Simulation summary

Crystal & Symmetry & Case & Functional & Largest phase-matched effective d at 1550 nm [pm/V] & Phase-matched d²/n³ at 1550 nm [pm²/V²] & Powder's d at 1550 nm [pm/V] & Largest d for like polarisations at 1550 nm [pm/V] \\
\hline
half-Heusler LiCaP & F-43m & wavelength: 1550 & at 1550 nm, r2SCAN carried to HSE06's gap by Miller's rule & 0.00 & 0.00 & 3.61 & 4.93 \\